DFT results

Zr₄Cd (space group I4/mmm, No. 139) by r2SCAN meta-GGA -> phonon-limited in-plane resistivity ρ_ab at 300 K 51.14 μΩ-cm, c-axis electron-phonon resistivity at 300 K 78.61 μΩ-cm, e-ph coupling constant 0.725, average distance an electron travels between collisions at 300 K 2.559 nm
Cu₃Ge (copper germanide) (space group P4/mmm, No. 123), at the lattice parameters of Pd₃Ge by DFT (PBEsol) -> phonon-limited in-plane resistivity ρ_ab at 300 K 16.56 μΩ-cm, c-axis electron-phonon resistivity at 300 K 16.86 μΩ-cm, e-ph coupling constant 0.787, average distance an electron travels between collisions at 300 K 4.951 nm
LaRuZnB2 (space group I-4m2) by r2SCAN meta-GGA -> phonon-limited in-plane resistivity ρ_ab at 300 K 36.30 μΩ-cm, c-axis electron-phonon resistivity at 300 K 76.67 μΩ-cm, e-ph coupling constant 0.759, average distance an electron travels between collisions at 300 K 2.757 nm
WTaMoRu (space group P4mm, No. 99), at the lattice parameters of TiTaMoRu by DFT (PBEsol) -> phonon-limited in-plane resistivity ρ_ab at 300 K 45.18 μΩ-cm, c-axis electron-phonon resistivity at 300 K 56.50 μΩ-cm, e-ph coupling constant 0.977, average distance an electron travels between collisions at 300 K 3.730 nm
SrZn₂Al₂ (space group I4/mmm, No. 139) by r2SCAN meta-GGA -> phonon-limited in-plane resistivity ρ_ab at 300 K 9.727 μΩ-cm, c-axis electron-phonon resistivity at 300 K 12.93 μΩ-cm, e-ph coupling constant 0.344, average distance an electron travels between collisions at 300 K 12.62 nm
Ta₂AuMg (space group P4/mmm, No. 123), at the lattice parameters of Ta₂AuAl by DFT (PBEsol) (remark: doubtful) -> phonon-limited in-plane resistivity ρ_ab at 300 K 14.41 μΩ-cm, c-axis electron-phonon resistivity at 300 K 33.68 μΩ-cm, e-ph coupling constant 0.472, average distance an electron travels between collisions at 300 K 6.703 nm
Sc6Al2CN (space group Fm-3m), +1.2% uniaxial strain along [111] by DFT (PBEsol) -> phonon-limited in-plane resistivity ρ_ab at 300 K 22.32 μΩ-cm, c-axis electron-phonon resistivity at 300 K 22.30 μΩ-cm, e-ph coupling constant 0.105, average distance an electron travels between collisions at 300 K 14.19 nm
YAgSn (space group P-6m2, No. 187) by DFT (PBEsol) (remark: doubtful) -> phonon-limited in-plane resistivity ρ_ab at 300 K 31.28 μΩ-cm, c-axis electron-phonon resistivity at 300 K 117.1 μΩ-cm, e-ph coupling constant 0.180, average distance an electron travels between collisions at 300 K 17.72 nm
CdTi (space group P-6m2, No. 187) by DFT (PBEsol) -> phonon-limited in-plane resistivity ρ_ab at 300 K 46.04 μΩ-cm, c-axis electron-phonon resistivity at 300 K 773.2 μΩ-cm, e-ph coupling constant 0.816, average distance an electron travels between collisions at 300 K 4.579 nm
Ti₂Ge (space group I4/mcm, No. 140) by r2SCAN meta-GGA -> phonon-limited in-plane resistivity ρ_ab at 300 K 40.44 μΩ-cm, c-axis electron-phonon resistivity at 300 K 17.67 μΩ-cm, e-ph coupling constant 0.300, average distance an electron travels between collisions at 300 K 7.157 nm
ScV₃B₈ (space group P6/mmm, No. 191) by r2SCAN meta-GGA -> phonon-limited in-plane resistivity ρ_ab at 300 K 10.79 μΩ-cm, c-axis electron-phonon resistivity at 300 K 17.28 μΩ-cm, e-ph coupling constant 0.255, average distance an electron travels between collisions at 300 K 11.52 nm
LaPdNiP₂ (space group I-4m2, No. 119) by r2SCAN meta-GGA -> phonon-limited in-plane resistivity ρ_ab at 300 K 45.11 μΩ-cm, c-axis electron-phonon resistivity at 300 K 25.88 μΩ-cm, e-ph coupling constant 0.494, average distance an electron travels between collisions at 300 K 5.113 nm
In₂GaTe₃ (space group P-3m1, No. 164), (0001)-plane biaxial strain: -1% by DFT (PBEsol) -> phonon-limited in-plane resistivity ρ_ab at 300 K 21.12 μΩ-cm, c-axis electron-phonon resistivity at 300 K 20.71 μΩ-cm, e-ph coupling constant 0.613, average distance an electron travels between collisions at 300 K 6.465 nm
Sc3Ru2Ir (space group P4/mmm), on the lattice of Sc3Ru2Ni by r2SCAN meta-GGA -> phonon-limited in-plane resistivity ρ_ab at 300 K 4.751 μΩ-cm, c-axis electron-phonon resistivity at 300 K 4.371 μΩ-cm, e-ph coupling constant 0.173, average distance an electron travels between collisions at 300 K 20.81 nm
TaWMoN₃ (space group R3, No. 146) by r2SCAN meta-GGA -> phonon-limited in-plane resistivity ρ_ab at 300 K 36.39 μΩ-cm, c-axis electron-phonon resistivity at 300 K 29.86 μΩ-cm, e-ph coupling constant 1.245, average distance an electron travels between collisions at 300 K 2.330 nm
Y₂AsTe (space group R3m, No. 160) by r2SCAN meta-GGA -> phonon-limited in-plane resistivity ρ_ab at 300 K 34.07 μΩ-cm, c-axis electron-phonon resistivity at 300 K 246.7 μΩ-cm, e-ph coupling constant 0.333, average distance an electron travels between collisions at 300 K 5.104 nm
Ru5Al (space group P-62m), on the lattice of Cu5Al by DFT (PBEsol) -> phonon-limited in-plane resistivity ρ_ab at 300 K 27.03 μΩ-cm, c-axis electron-phonon resistivity at 300 K 31.94 μΩ-cm, e-ph coupling constant 0.642, average distance an electron travels between collisions at 300 K 3.318 nm
Hf₃Ta₂NbC₆ (space group P-3m1, No. 164) by r2SCAN meta-GGA -> phonon-limited in-plane resistivity ρ_ab at 300 K 20.64 μΩ-cm, c-axis electron-phonon resistivity at 300 K 19.80 μΩ-cm, e-ph coupling constant 0.604, average distance an electron travels between collisions at 300 K 5.603 nm
ZrNi₂Cu₃ (space group P6/mmm, No. 191) by r2SCAN meta-GGA -> phonon-limited in-plane resistivity ρ_ab at 300 K 20.55 μΩ-cm, c-axis electron-phonon resistivity at 300 K 8.246 μΩ-cm, e-ph coupling constant 0.219, average distance an electron travels between collisions at 300 K 9.911 nm
Sc₃NiGa₃Ge₂ (space group P-62m, No. 189) by r2SCAN meta-GGA -> phonon-limited in-plane resistivity ρ_ab at 300 K 38.68 μΩ-cm, c-axis electron-phonon resistivity at 300 K 53.63 μΩ-cm, e-ph coupling constant 0.450, average distance an electron travels between collisions at 300 K 5.108 nm
CaPt₃P (space group P4mm, No. 99) by r2SCAN meta-GGA -> phonon-limited in-plane resistivity ρ_ab at 300 K 37.54 μΩ-cm, c-axis electron-phonon resistivity at 300 K 16.94 μΩ-cm, e-ph coupling constant 0.728, average distance an electron travels between collisions at 300 K 5.762 nm
ScRuZn₂ (space group I4/mmm, No. 139) by r2SCAN meta-GGA -> phonon-limited in-plane resistivity ρ_ab at 300 K 13.86 μΩ-cm, c-axis electron-phonon resistivity at 300 K 19.47 μΩ-cm, e-ph coupling constant 0.313, average distance an electron travels between collisions at 300 K 8.803 nm
MoRu₂Co (space group P4/mmm, No. 123) by r2SCAN meta-GGA -> phonon-limited in-plane resistivity ρ_ab at 300 K 12.69 μΩ-cm, c-axis electron-phonon resistivity at 300 K 15.04 μΩ-cm, e-ph coupling constant 0.477, average distance an electron travels between collisions at 300 K 6.958 nm
V4ZnInN2 (space group P-6m2) by r2SCAN meta-GGA -> phonon-limited in-plane resistivity ρ_ab at 300 K 34.40 μΩ-cm, c-axis electron-phonon resistivity at 300 K 69.99 μΩ-cm, e-ph coupling constant 0.522, average distance an electron travels between collisions at 300 K 2.883 nm